First-principles data

At the r²SCAN level, Ag2Bi2O2SeS [P4mm] shows an optical permittivity ε_opt of 10.4, an optical index n of 3.22, an optical birefringence of 0.176, a normal-incidence reflectance below the band gap of 0.277, an electronic polarisability of 26.7 Å³ per formula unit and a highest polar LO phonon frequency of 494 cm⁻¹.

According to HSE06, CaMg2WO6 [R3, rhombohedral] has an optical permittivity ε_opt of 3.64, an optical index n of 1.91, an optical birefringence of 0.035, a normal-incidence reflectance below the band gap of 0.098 and an electronic polarisability of 12.8 Å³ per formula unit.

According to r2SCAN+U and HSE06, Cs2KMnF6 [I4/mmm, tetragonal] has an optical permittivity ε_opt of 2.25, a lattice contribution to the static dielectric constant of 4.63, an optical index n of 1.50, an optical birefringence of 0.030, a normal-incidence reflectance below the band gap of 0.040 and an electronic polarisability of 12.9 Å³ per formula unit.

At the HSE06 level, RbLiSO4 [P21/c] shows an optical permittivity ε_opt of 2.18, an optical index n of 1.48, an optical birefringence of 0.004, a normal-incidence reflectance below the band gap of 0.037 and an electronic polarisability of 7.08 Å³ per formula unit.